First-principles data

PBEsol on HSE06 geometries predicts that Ga on Hf's site next to N on O's site in HfZrO4 (space group Pc) (polar orthorhombic phase, Hf and Zr in alternate (001) planes, charge -1, spin 1/2, on the O site with 2 Hf and 1 Zr at a mean 2.11 Å, about C1 symmetry, nucleus: Ga with 1 N at 1.95 Å and 5 O at 2.00 to 2.15 Å, part of the defect, 1.95 Å from the atom with the most spin) (remark: this charge is never the stable one; the isotropic part lacks core polarization) has an isotropic ⁶⁹Ga hyperfine coupling a of -166 MHz and an axial ⁶⁹Ga hyperfine coupling b (A∥ = a + 2b) of 2.44 MHz. hybrid DFT (HSE06) gives Cd on Ga's site next to O on P's site in zinc-blende GaP (space group F-43m) (charge -1, spin 1/2, about C3v symmetry, nucleus: Ga with 4 P at 2.36 to 2.38 Å, 4.0 Å from the atom with the most spin, mean of 6 alike) (remark: this charge is never the stable one; probably depends on the cell's size; the isotropic part lacks core polarization) an isotropic ⁶⁹Ga hyperfine coupling a of 113 MHz and an axial ⁶⁹Ga hyperfine coupling b (A∥ = a + 2b) of 2.90 MHz. hybrid DFT (HSE06) predicts that a Mn substitutional on Ga in gallium arsenide (GaAs) (charge 0, spin 2, about C3v symmetry, nucleus: Ga with 4 As at 2.44 to 2.46 Å, 4.01 Å from the atom with the most spin, mean of 3 alike) (remark: the isotropic part lacks core polarization) has an isotropic ⁶⁹Ga hyperfine coupling a of 21.1 MHz and an axial ⁶⁹Ga hyperfine coupling b (A∥ = a + 2b) of 0.62 MHz. r2SCAN on HSE06 geometries predicts that Li on Ga's site in beta-Ga2O3 (space group C2/m) (charge +1, spin 3/2, on the Ga site with 4 O at a mean 1.84 Å, about Cs symmetry, nucleus: Ga with 4 O at 1.82 to 1.89 Å, 3.54 Å from the atom with the most spin, mean of 2 alike) (remark: the ground state is unsure; the isotropic part lacks core polarization; in a test radical the isotropic part was over 25% off the all-electron value) has an isotropic ⁶⁹Ga hyperfine coupling a of -26.6 MHz and an axial ⁶⁹Ga hyperfine coupling b (A∥ = a + 2b) of 0.45 MHz.